Simulation summary

## Br2CoF2K2 (space group C2/m, #12)
CHGNet 0.3.0 (machine-learned potential) results
bulk modulus K: 23 GPa